{"compound": "anti-CdCl2-type cesium oxide", "method": "r2SCAN with spin–orbit coupling", "Seebeck coefficient S (undoped, DOS scattering, 900 K) [μV K⁻¹]": -878}
{"compound": "GdCuOSe", "space_group": "P4/nmm", "method": "r²SCAN", "average on-site harmonic force constant for gadolinium [N/m]": 192, "average on-site harmonic force constant for copper [N/m]": 37, "average on-site harmonic force constant for oxygen [N/m]": 175, "average on-site harmonic force constant for selenium [N/m]": 101}
{"compound": "Sb8Te9", "space_group": "R-3m", "method": "r2SCAN+rVV10", "1D u_rms(Sb) at 0 K [Å]": 0.044, "1D u_rms(Te) at 0 K [Å]": 0.041}
{"compound": "MgHgS2", "space_group": "P3m1", "method": "r²SCAN", "remark": "signs depend on the cell's orientation", "piezoelectric charge constant (d15) [pC/N]": 18.9, "piezoelectric charge constant (d22) [pC/N]": -4.0, "piezoelectric charge constant (d31) [pC/N]": 5.4, "piezoelectric charge constant (d33) [pC/N]": -10.2}
{"compound": "YSbO4", "space_group": "C2/c", "method": "r²SCAN", "highest longitudinal-optic (LO) polar mode frequency [cm-1]": 765}
{"compound": "tetragonal cadmium diphosphide", "method": "r2SCAN with spin–orbit coupling", "undoped electrical conductivity over relaxation time at 900 K [×10¹⁸ per Ω m s]": 0.00049}
{"compound": "LaGe5", "space_group": "Immm", "method": "r²SCAN", "1D u_rms(La) at 0 K [Å]": 0.037, "1D u_rms(Ge) at 0 K [Å]": 0.048}
{"compound": "BaAgAuGeSe4", "space_group": "C2", "system": "holes", "method": "HSE06 with spin–orbit coupling", "Seebeck coefficient (1e+18 cm⁻³ doping, 300 K) [μV K⁻¹]": 369, "Seebeck coefficient (1e+19 cm⁻³ doping, 300 K) [μV K⁻¹]": 182, "Seebeck coefficient (1e+20 cm⁻³ doping, 300 K) [μV K⁻¹]": 54}
{"compound": "AuPO4 (gold(III) phosphate)", "space_group": "C2/c", "system": "n-type carriers", "method": "r2SCAN with spin–orbit coupling", "remark": "The electrons are so heavy that they may hop rather than move in bands, which the calculation assumes", "Seebeck coefficient (1e+18 cm⁻³ doping, 300 K) [μV K⁻¹]": -721, "Seebeck coefficient (1e+19 cm⁻³ doping, 300 K) [μV K⁻¹]": -523, "Seebeck coefficient (1e+20 cm⁻³ doping, 300 K) [μV K⁻¹]": -326, "Seebeck coefficient (1e+21 cm⁻³ doping, 300 K) [μV K⁻¹]": -143}
{"compound": "Sr3CoRuO6", "space_group": "C2/c", "method": "r2SCAN+U", "mean vibrational wavenumber of the Sr sublattice [cm-1]": 147, "mean vibrational wavenumber of the Co sublattice [cm-1]": 176, "mean vibrational wavenumber of the Ru sublattice [cm-1]": 257, "mean vibrational wavenumber of the O sublattice [cm-1]": 383}
{"compound": "Bi4SnTe7", "space_group": "P-3m1", "method": "HSE06 with spin–orbit coupling", "undoped electrical conductivity over relaxation time at 300 K [×10¹⁸ per Ω m s]": 0.78, "undoped electrical conductivity over relaxation time at 600 K [×10¹⁸ per Ω m s]": 3.0, "undoped electrical conductivity over relaxation time at 900 K [×10¹⁸ per Ω m s]": 5.5}
{"compound": "Ba3B6O11(OH)2", "space_group": "Pc", "method": "r²SCAN", "largest longitudinal component of the piezoelectric stress tensor in any direction [C/m2]": 0.29, "highest longitudinal piezoelectric charge constant d [pC/N]": 2.7, "maximum shear piezoelectric response d_shear [pC/N]": 6.4, "absolute hydrostatic piezoelectric constant d_h [pC/N]": 2.0, "maximum longitudinal piezoelectric voltage coefficient g_33* [mV m/N]": 33.0, "largest squared thickness coupling factor [%]": 0.6}
{"compound": "Er3CuSnS7", "space_group": "P6_3", "method": "r²SCAN", "mean polar LO phonon energy [meV]": 31}
{"compound": "ZnAlON", "space_group": "Pmc2_1", "method": "r2SCAN with spin–orbit coupling", "undoped electrical conductivity over relaxation time at 900 K [×10¹⁸ per Ω m s]": 0.00044}
{"compound": "K3CaHP2O8", "space_group": "C2/m", "method": "r²SCAN", "energy above the ground-state hull [meV atom⁻¹]": 0.0, "energy of cohesion [eV atom⁻¹]": 4.98, "crystal density [g/cc]": 2.77}
{"compound": "Ca2CdP2", "space_group": "Cmc2_1", "system": "T = 300 K", "method": "r²SCAN", "κ_ph ∥ a [W/m-K]": 3.6, "lattice thermal conductivity κ_l in the b direction [W/m-K]": 2.0, "c-axis phonon thermal conductivity k_ph [W/m-K]": 2.4}
{"compound": "MgFeScO4", "space_group": "Imma", "method": "r2SCAN+U", "upper limit of the phonon spectrum [cm-1]": 710, "highest zone-centre LO frequency [cm-1]": 705, "mean phonon frequency [cm-1]": 379, "Debye temperature from the mean phonon frequency [K]": 726, "widest gap in the phonon density of states [cm-1]": 0, "E_ZPE [meV atom⁻¹]": 70.4}
{"compound": "Au3SnP7", "space_group": "P2_1/m", "system": "n-type carriers", "method": "HSE06 with spin–orbit coupling", "Seebeck coefficient (1e+18 cm⁻³ doping, 900 K) [μV K⁻¹]": -99, "Seebeck coefficient (1e+19 cm⁻³ doping, 900 K) [μV K⁻¹]": -272, "Seebeck coefficient (1e+20 cm⁻³ doping, 900 K) [μV K⁻¹]": -177, "Seebeck coefficient (1e+21 cm⁻³ doping, 900 K) [μV K⁻¹]": -84}
{"compound": "HgZn3Te4", "space_group": "Pmn2_1", "method": "r2SCAN and r2SCAN+rVV10", "highest longitudinal-optic (LO) polar mode frequency [cm-1]": 202}
{"compound": "Ni2FeNbO6", "space_group": "R3", "system": "T = 600 K", "method": "r2SCAN+U", "median phonon mean free path for heat conduction [nm]": 18, "κ-weighted median phonon speed [km/s]": 3.6, "median phonon scattering time for heat-carrying modes [ps]": 4.1}
{"compound": "WMoTe3Se", "space_group": "P3m1", "method": "r2SCAN+rVV10 and r2SCAN", "centre of the most intense infrared absorption band [cm-1]": 241, "intensity of the strongest infrared line [km/mol]": 150, "total infrared absorption intensity [km/mol]": 382, "highest longitudinal-optic (LO) polar mode frequency [cm-1]": 296}
{"compound": "Ba2Bi2S5", "space_group": "C2/m", "system": "at 300 K", "method": "r2SCAN+rVV10", "κ_ph ∥ a [W/m-K]": 1.1, "lattice thermal conductivity κ_l in the b direction [W/m-K]": 1.4, "c-axis phonon thermal conductivity k_ph [W/m-K]": 1.1}
{"compound": "ZnMoO4", "space_group": "P2/c", "system": "at 600 K", "method": "r²SCAN", "third- to second-order force ratio F_3/F_2 in percent at classical thermal displacements": 21, "percent 4-phonon contribution to τ⁻¹ of heat-carrying phonons": 18, "percent of lattice heat conduction due to interband phonon tunneling": 31}
{"compound": "Zr9Mo4Fe", "space_group": "P6_3/mmc", "method": "r²SCAN", "vibrational Helmholtz energy A_vib at 50 K [meV atom⁻¹]": 27, "vibrational Helmholtz energy A_vib at 100 K [meV atom⁻¹]": 23, "vibrational Helmholtz energy A_vib at 200 K [meV atom⁻¹]": 3, "vibrational Helmholtz energy A_vib at 298 K [meV atom⁻¹]": -28, "vibrational Helmholtz energy A_vib at 600 K [meV atom⁻¹]": -168, "vibrational Helmholtz energy A_vib at 1000 K [meV atom⁻¹]": -413}